A sheet of TiSe2 [P63/mmc] (3 layers) was studied in HSE06+D3(BJ), where its electronic density of states near the Fermi level (within about 0.2 eV) equals 0.149 states/eV per atom.